Simulation summary

gas-phase ion-pair formation e⁻ + tBuOH → tBu⁺ + OH⁻ + e⁻, parent molecule: tert-butanol
functional: CCSD(T)//ωB97X-D3(BJ)
remark: not checked against measurements
thermochemical threshold energy at 0 K: 9.10 eV

isolated neutral Nb–Re atom pair, lowest electronic state found, classical scattering by the repulsive part of the potential, by centre-of-mass energy
functional: scalar-relativistic LDA
remark: not checked against measurements
momentum-transfer cross section (at 100 eV): 4.60 Å²
momentum-transfer cross section (at 300 eV): 3.18 Å²
momentum-transfer cross section (at 1000 eV): 1.91 Å²
momentum-transfer cross section (at 3000 eV): 1.07 Å²

beta-Ga2O3 [C2/m], Li_Ga, charge -2, on the Ga site with 6 O at 1.94 to 2.07 Å, atom: O with 2 Ga at 1.79 to 1.87 Å and 1 Li at 2.03 Å, 2.0 Å from the defect
functional: PBEsol ΔSCF on r2SCAN geometries
remark: such values missed their lab check
core-level O 1s binding-energy shift (relative to the same site in the perfect crystal): -1.57 eV
core-level O 1s binding-energy shift (relative to the mean over O's sites in the perfect crystal): -1.79 eV

the gas-phase dissociation Ir(O)H2⁺ → IrH2⁺ + O
functional: ωB97M-V//ωB97X-D3(BJ)
remark: not checked against measurements
dissociation energy at 0 K: 3.99 eV

single layer of MoS2, one impact of a neutral 15 eV Ar atom, incident along the normal, on a line that passes 1.44 Å from S at the top and 1.89 Å from S at the top, slab at 0 K, depths below the host's highest atom, negative above it
functional: r2SCAN molecular dynamics
remark: one trajectory, not a mean
kinetic energy of the slab (at 1.3 fs): 0.00 eV
kinetic energy of the slab (at 8.9 fs): 0.00 eV
kinetic energy of the slab (at 16.6 fs): 0.01 eV
kinetic energy of the slab (at 24.8 fs): 0.28 eV
kinetic energy of the slab (at 32.7 fs): 1.55 eV
kinetic energy of the slab (at 38 fs): 2.52 eV

gaseous TeO, name: tellurium monoxide
functional: ωB97M-V//ωB97X-D3(BJ)
ground-state spin multiplicity: 3

TiO2:Dy (rutile, 2 Dy_Ti + 1 V_O in 16 f.u.), lowest arrangement found, stress-free, space group P1, the ideal rutile cell's axes a ≤ b
functional: PBEsol
remark: not checked against measurements; the rutile cell is partly reconstructed; the rutile cell can't hold a distortion that may lower it; undoped rutile TiO2 comes out much too soft; includes local shifts around the defects
mean polar displacement of Ti along a: 0.055 Å
mean polar displacement of Ti along b: 0.048 Å
mean polar displacement of Ti along c: 0.033 Å

single Ru adatom on one layer of pseudomorphic Ag on Pt(111)
functional: r2SCAN+rVV10
remark: not checked against measurements; the slab's magnetism may be an artefact; the added element's arrangement is assumed
hopping diffusion barrier in the easiest direction: 0.052 eV